Simulation summary

Crystal  Space group  Method  Result
BaMgZnAl2 intermetallic  No. 44  r2SCAN  interband ε2 (0.5 eV) 32; interband ε2 (0.75 eV) 22; interband ε2 (1 eV) 18; interband ε2 (1.25 eV) 23; interband ε2 (1.5 eV) 20; interband ε2 (2 eV) 23
Pd9SnBi2 intermetallic  No. 123  r2SCAN  reflectance (450 nm) 65 %; reflectance (550 nm) 65 %; reflectance (633 nm) 67 %; reflectance (650 nm) 67 %
thallium yttrium neptunium telluride Tl3Y2NpTe6  No. 12  r²SCAN+rVV10  nearest neighbours (Y–Te) 3.09 Å; nearest neighbours (Np–Te) 3.15 Å; nearest neighbours (Tl–Te) 3.41 Å
Sr2AuP  R-3m  r²SCAN+rVV10  energy of formation -1.00 eV per atom
palladium silicide Pd4Si  No. 65  r2SCAN  mean interband ε2 from 800 to 2500 nm 27
Sr3Fe2RhO9  P4/mmm  r²SCAN+U  magnetisation 0.66 T; spin polarisation at Fermi level -16 %
MnRuPdAl intermetallic  No. 216  r2SCAN  bulk modulus 185 GPa
zirconium molybdenum carbide Zr2Mo2C3  No. 12  r2SCAN  reflectance (450 nm) 46 %; reflectance (550 nm) 52 %; reflectance (633 nm) 51 %; reflectance (650 nm) 51 %
Y2GeO5  Pnma  r2SCAN  electrons per atom (filled shells, O 2p) 5.0; band centre from the valence band top (filled shells, O 2p) -2.02 eV
Pd3Au4Zn4 intermetallic  No. 71  r2SCAN  colour CIELAB (L*) 86; colour CIELAB (a*) 1; colour CIELAB (b*) 17; colour CIELAB (C*) 17
AsTe3Y4  No. 65  r²SCAN+rVV10  interband ε2 (3 eV) 4.8; interband ε2 (5 eV) 9.7
BNa2O3Tl  No. 59  r2SCAN  electron density of states mass 1.6 m_e; effective density of conduction states at 300 K 5.1e+19 per cm³; distance to the next conduction band 0.00 eV; hole mass 0.91 m_e; hole density of states mass 1.9 m_e; effective density of valence states at 300 K 6.8e+19 per cm³
Tl3Pu2HfSe6  C2/m  r²SCAN+rVV10  plasma frequency 0.69 eV; rms Fermi velocity 0.91 ×10⁵ m/s; resistivity times mean free path 107 ×10⁻¹⁶ Ω m²; lowest plasma frequency 0.27 eV; highest plasma frequency 1.03 eV; resistivity times mean free path along best axis 52.1 ×10⁻¹⁶ Ω m²
tetragonal Cl6K2Re  No. 128  r²SCAN+rVV10  net moment 0.00 μB per atom
C13H9N3O5  No. 4  r²SCAN+rVV10 shifted to the HSE06 gap  refractive index at 589 nm (at 15° from a) 1.71; refractive index at 589 nm (along b) 2.13; refractive index at 589 nm (at 15° from c) 2.17
La4Rh2Au5  P2/m  r2SCAN  volume 24.3 Å³ per atom
As3GePd4Sr2  No. 115  r2SCAN  plasma frequency 4.36 eV; rms Fermi velocity 5.10 ×10⁵ m/s; resistivity times mean free path 14.2 ×10⁻¹⁶ Ω m²; lowest plasma frequency 3.62 eV; highest plasma frequency 4.68 eV; resistivity times mean free path along best axis 12.3 ×10⁻¹⁶ Ω m²
LaRhBi2 intermetallic  No. 129  r²SCAN+rVV10  band centre from the Fermi level (filled shells, Bi 6s) -11.10 eV; electrons per atom (filled shells, Bi 6p) 3.2; band centre from the Fermi level (filled shells, Bi 6p) -2.85 eV
CaPb3 intermetallic  No. 221  r2SCAN  electrons per atom (filled shells, Pb 6s) 1.8; band centre from the Fermi level (filled shells, Pb 6s) -8.54 eV; electrons per atom (filled shells, Pb 6p) 2.6; band centre from the Fermi level (filled shells, Pb 6p) -2.51 eV
KTlIn2Br4  P2/m  r²SCAN+rVV10 shifted to the HSE06 gap  computed onset above band gap 0.08 eV; onset of direct absorption at 10 per μm 3.32 eV; direct absorption at 589 nm 0.00 per μm; efficiency of an ideal solar cell 0.5 μm thick by direct absorption 13.7 %
manganese aluminum oxide MnAlO4  No. 109  r²SCAN+U  interband ε2 (0.5 eV) 24; interband ε2 (0.75 eV) 8.2; interband ε2 (1 eV) 3.8; interband ε2 (1.25 eV) 2.4; interband ε2 (1.5 eV) 1.8; interband ε2 (2 eV) 2.2
La6IrGa2 intermetallic  No. 38  r2SCAN  volume 29.3 Å³ per atom
thallium indium protactinium chloride TlInPaCl6  No. 163  r²SCAN+rVV10 shifted to the HSE06 gap  refractive index at long wavelengths 1.78; electronic permittivity 3.17; refractive index at 589 nm 1.81; birefringence at long wavelengths 0.063; birefringence at 589 nm 0.068; Abbe number 34
HfCr4Al intermetallic  No. 216  HSE06  computed band gap 0.00 eV
Hf2Cu2Sn intermetallic  No. 127  r2SCAN  states at the Fermi level per eV per atom of its element (Hf 5d) 0.55; states at the Fermi level per eV per atom of its element (Cu 3d) 0.088; states at the Fermi level per eV per atom of its element (Sn 5s) 0.009; states at the Fermi level per eV per atom of its element (Sn 5p) 0.070
AlCdInSe3Te  No. 1  r²SCAN+rVV10 shifted to the HSE06 gap  refractive index at 589 nm (at 54° from a) 2.80; refractive index at 589 nm (at 38° from b) 2.85; refractive index at 589 nm (at 34° from c) 2.99
NNbO2Sr  No. 108  r2SCAN  energy of formation -2.54 eV per atom
rhodium telluride RhTe5  No. 65  r²SCAN+rVV10  states at the Fermi level per eV per atom of its element (Rh 4d) 0.40; states at the Fermi level per eV per atom of its element (Te 5s) 0.025; states at the Fermi level per eV per atom of its element (Te 5p) 0.32
cesium indium neptunium iodide CsIn2NpI6  No. 146  HSE06  computed band gap 2.67 eV
C28H24Cl2CuN16O8  No. 2  r²SCAN+rVV10  mean Bader basin volume (Cu) 9.9 Å³; mean Bader basin volume (C) 9.7 Å³; mean Bader basin volume (O) 16.8 Å³; mean Bader basin volume (N) 13.2 Å³; mean Bader basin volume (H) 5.7 Å³; mean Bader basin volume (Cl) 5.4 Å³
SrZn2Ga3 intermetallic  No. 191  r2SCAN  field gradient Vzz (Sr) 1.99 ×10²¹ V/m²; field gradient's asymmetry (Sr) 0.00; quadrupole coupling size (Sr) 14.7 MHz; highest NQR line (Sr) 2.44 MHz; field gradient Vzz (Zn) -3.57 ×10²¹ V/m²; field gradient's asymmetry (Zn) 0.00
hafnium tungsten selenide Hf9W4Se  No. 194  r2SCAN  electrons per atom (filled shells, Hf 5d) 3.0; band centre from the Fermi level (filled shells, Hf 5d) -1.90 eV; electrons per atom (filled shells, W 5d) 5.0; band centre from the Fermi level (filled shells, W 5d) -2.33 eV; electrons per atom (filled shells, Se 4p) 4.4; band centre from the Fermi level (filled shells, Se 4p) -5.99 eV